Calculations on CeAlSn [I41md, No. 109] with PBEsol yield a net magnetic moment μ of 0.34 μB/atom.
Calculations on a 2D slab of InSe with HSE06@PBE yield a calculated direct gap Eg,dir of 2.075 eV.
Calculations on BaHfO2S [P4/mmm, No. 123] with AM05 yield an average volume per atom of 17.7 Å^3/atom.
With PBEsol, we obtain for ordered GaP0.5As0.5 [Cm, No. 8] (-1.6% uniaxial strain along [001]) a longest Ga bond length in the first coordination shell of 2.444 Å and a mean transverse strain ε_trans of 0.448 %.